* In-Ga-Zn oxide (amorphous, 5:1:6 metal atomic ratio), In atom (with a share of the trapped electrons; neighbours O at 2.06, 2.25 and 2.33 Å; nearest metal In at 2.88 Å; 3.65 Å from the defect) at interstitial H (charge -1; as a hydroxyl; nearest metals Zn at 2.4 Å, Zn at 2.5 Å, In at 2.7 Å, Zn at 2.9 Å and Zn at 3.3 Å): DFT (r2SCAN) (remark: such values missed their lab check, which had only other elements; a learned potential made the glass; it may ionize in a larger cell; metals trap two of the electrons, and in HSE06 such forms are almost never as stable as charge +1) quadrupole coupling C_Q of ¹¹⁵In -340 MHz, field-gradient asymmetry η 0.31
* low-density a-InGaZnO4 (ρ = 5.53 g/cm³), In atom (bonded to 5 O; 3.92 Å from the defect) at an O vacancy holding one H (charge -1; as H on metal; the missing O was bonded to 1 Ga and 2 Zn; nearest metals Ga at 1.8 Å, Zn at 2.1 Å, Zn at 2.6 Å, In at 2.9 Å and Ga at 3.1 Å): LAK on r²SCAN geometries (remark: such values missed their lab check, which had only other elements; a learned potential made the glass; the structure isn't a minimum in HSE06; it may ionize in a larger cell; metals trap two of the electrons, and in HSE06 such forms are almost never as stable as charge +1; includes a lasting rearrangement of the glass) quadrupole coupling C_Q of ¹¹⁵In 157 MHz
* In-Ga-Zn oxide (amorphous, 3:1:2 metal atomic ratio), In atom (bonded to 5 O; 3.68 Å from the defect) at an O vacancy holding two H (charge 0; as two H on metals; the missing O was bonded to 4 In; nearest metals In at 1.9 Å, In at 2.2 Å, In at 2.4 Å, In at 2.4 Å and Ga at 3.4 Å): HSE06 on r²SCAN geometries (remark: such values missed their lab check, which had only other elements; a learned potential made the glass) quadrupole coupling C_Q of ¹¹⁵In -91 MHz
* amorphous In-Ga-Zn oxide (In:Ga:Zn = 4:1:1), In atom (bonded to 5 O; 3.78 Å from the defect) at an O vacancy (charge +2; the missing O was bonded to 3 In and 1 Zn; nearest metals In at 2.3 Å, In at 2.4 Å, In at 2.4 Å, Zn at 2.7 Å and Ga at 3.6 Å): LAK on r²SCAN geometries (remark: such values missed their lab check, which had only other elements; a learned potential made the glass; includes a lasting rearrangement of the glass) quadrupole coupling C_Q of ¹¹⁵In 290 MHz
* In-Ga-Zn oxide (amorphous, 10:1:1 metal atomic ratio), In atom (neighbours O at 2.05, 2.09 and 2.09 Å; H at 1.85 and 2.01 Å; nearest metal In at 3.36 Å; 1.66 Å from the defect) at an O vacancy holding two H (charge 0; as two H on metals; the missing O was bonded to 3 In; nearest metals In at 1.7 Å, In at 2.3 Å, In at 2.3 Å, In at 3.1 Å and In at 3.6 Å): LAK on r²SCAN geometries (remark: such values missed their lab check, which had only other elements; a learned potential made the glass; the sign means little, as η is near 1) quadrupole coupling C_Q of ¹¹⁵In -122 MHz, field-gradient asymmetry η 0.88
* amorphous In2O3, In atom (bonded to 6 O at 2.11 to 2.52 Å), defect-free, melt-quenched sample 4: DFT (r2SCAN) (remark: such values missed their lab check, which had only other elements; a learned potential made the glass) quadrupole coupling C_Q of ¹¹⁵In -185 MHz, field-gradient asymmetry η 0.57
* In-Ga-Zn oxide (amorphous, 4:2:3 metal atomic ratio), In atom (bonded to 6 O; 3.57 Å from the defect) at an O vacancy holding one H (charge +1; as H on metal; the missing O was bonded to 3 In and 1 Zn; nearest metals In at 2.1 Å, In at 2.3 Å, Zn at 2.4 Å, In at 2.7 Å and Zn at 3.1 Å): HSE06 on r²SCAN geometries (remark: such values missed their lab check, which had only other elements; a learned potential made the glass) quadrupole coupling C_Q of ¹¹⁵In 236 MHz
* amorphous In-Ga oxide (In:Ga = 3:1), In atom (bonded to 5 O; 2.56 Å from the defect) at an O vacancy holding one H (charge +1; as H on metal; the missing O was bonded to 4 In; nearest metals In at 2.0 Å, In at 2.4 Å, In at 2.5 Å, In at 2.6 Å and In at 3.2 Å): HSE06 on r²SCAN geometries (remark: such values missed their lab check, which had only other elements; a learned potential made the glass) quadrupole coupling C_Q of ¹¹⁵In -237 MHz
* amorphous ternary oxide containing indium and gallium in a mole ratio of 1 to 1, In atom (bonded to 6 O; 3.05 Å from the defect) at interstitial H (charge -1; as a hydroxyl; nearest metals Ga at 2.4 Å, Ga at 2.5 Å, Ga at 2.5 Å, Ga at 2.8 Å and In at 2.9 Å): DFT (r2SCAN) (remark: such values missed their lab check, which had only other elements; a learned potential made the glass; it may ionize in a larger cell; metals trap two of the electrons, and in HSE06 such forms are almost never as stable as charge +1; includes a lasting rearrangement of the glass) quadrupole coupling C_Q of ¹¹⁵In -253 MHz, field-gradient asymmetry η 0.14